Computed values

Formula; Space group; System; Theory; Result
HfTi3Ga2; Pmc21; neutral Ti-on-Ga antisite (next to 1 Hf and 8 Ti), 24-atom cell; r2SCAN; density of states within about 0.4 eV of the Fermi level 1.076 states/eV per atom
orthorhombic Fe5HfB2; Immm, no. 71; substitutional chlorine impurity at the boron site, Cl doping level: 12.5%; r2SCAN; "density of states within about 0.4 eV of the Fermi level 0.451 states/eV per atom; spin polarisation near the Fermi level -8.90 %; net spin moment of the cell 45.54 μB; largest spin moment on one atom 2.622 μB"
MoW3O12; Cm; -; r2SCAN+rVV10; "density 7.115 g/cm³; mean distance to the nearest neighbour 1.785 Å; lattice constant a 7.609 Å; lattice constant b 7.472 Å; lattice constant c 7.201 Å; β of the conventional cell 106.9 °"
α-AuTi; -; (100) surface, d_slab = 8.3 Å; HISS; density of states within about 0.2 eV of the Fermi level 0.638 states/eV per atom